[rVV10] triclinic C6H8I4Hg2N2 [P-1], at 2 GPa: atomic volume = 15.7 Å^3/atom